| crystal | symmetry | functional | remark | result |
|---|---|---|---|---|
| Cu3Au-type PbPt3 | - | rVV10 | without LO-TO splitting | highest phonon wavenumber at q = 0 (without LO–TO splitting) 140 cm^-1 |
| monoclinic AsBi2SbTi4 | P2/m | DFT-LDA | - | enthalpy of formation -0.43 eV per atom |
| Ge3Si5 | R3m | r2SCAN+rVV10 | - | calculated lowest direct bandgap 1.082 eV |
| hexagonal AgC2SnZr4 | P-6m2 | r2SCAN meta-GGA | doubtful: the average over energy may be far from the value at the Fermi level itself, and can even change the other way | density of states within about 0.2 eV of the Fermi energy 0.563 states/eV per atom |
| tetragonal AgAsGa2S2 | I-4m2 | HISS | - | calculated Eg 1.71 eV |
| rhombohedral Br6CaInNaSr | R3 | MACE-MPA-0 (machine-learned potential) | - | bulk modulus B 19 GPa |
| SrPt2ZnGa | I-4m2 | PET-OMAD-S (machine-learned potential) | - | enthalpy of formation -0.72 eV per atom |
| orthorhombic Hg3S2Te2Zn | Amm2 | DFT (PBEsol) | - | ΘD (elastic) 157.1 K |
| monoclinic CdHgSeTe3Zn2 | Cm | MACE-MPA-0+D3(BJ) (machine-learned potential) | - | bulk modulus B 46 GPa |
| orthorhombic BaGeSrZn | Amm2 | PET-OMat-S (machine-learned potential) | - | bulk modulus B 22 GPa |
| tetragonal Co2GaLiO4 | I-42m | HSE06 hybrid DFT | - | a-axis length 4.504 angstrom; length of lattice vector c 8.977 angstrom; crystallographic density Dx 4.715 g/cm³; average nearest-neighbor distance ⟨dNN⟩ 1.902 angstrom |
| orthorhombic Pd2W | Immm | PBEsol+DMFT | - | largest screened d-shell local moment in the paramagnetic phase 0.015 μB; largest instantaneous d-shell magnetic moment 0.811 μB; m*/m_band 1.020 |